Simulation summary

PBEsol at r2SCAN's lattice gives C on O's site next to interstitial H in monoclinic ZrO2 (P21/c) (charge -1, at a 4-fold site of O, C1 symmetry) (remark: the structure may be metastable in r2SCAN) a C–H bond length at the defect of 1.119 Å.
r2SCAN+rVV10 gives a C atom (in C12H29HfN3; bonded to H, N and C) of the adsorbed product of the step O-Hf(NEt2)3* + H → O-Hf(NEt2)2(NEtCHMe)* + H2 (earlier: Hf(NEt2)4 binds at O-H and loses NEt2 as HNEt2) on α-cristobalite SiO2(101) surface with 4.9 single silanol groups per nm² (adsorbate coverage of 0.61 per nm²) (remark: the product may have lower forms) a bonded C–H distance of 1.09 Å, a bonded C–N distance of 1.38 Å, a d(C–C) of 1.49 Å and a vertical offset Δz from the highest non-H atom of the pre-adsorption surface of 2.7 Å.
r2SCAN+rVV10 gives a C atom (bonded to H and 2 C; the 2nd highest in binding energy of 3 such) of gaseous toluene (one molecule in free space) a bonded C–H distance of 1.08 Å and a d(C–C) of 1.39 Å.
r2SCAN+rVV10 predicts that a C atom (bonded to 2 H, C and S) of intact adsorbed HexSH on (2×2)-O/Ru(0001) (0.25 ML, hcp hollow) (adsorbate coverage of 0.99 per nm²) has a bonded C–H distance of 1.09 Å, a d(C–C) of 1.52 Å, a bonded C–S distance of 1.83 Å and a vertical offset Δz from the highest non-H atom of the pre-adsorption surface of 2.2 Å.